DFT results

Compound & Space group & System & Theory & Remark & Result \\
\hline
CO2 & P42/mnm & pressurized to 6 GPa & SevenNet-0+D3(BJ) (machine-learned potential) & - & lowest optical phonon at the zone centre (negative if imaginary) 141.8 cm⁻¹ \\
AgBrCl & P21/m & -1% uniaxial strain along [010] & r²SCAN+D3(BJ) & without LO-TO splitting & highest zone-center phonon 246 cm-1 \\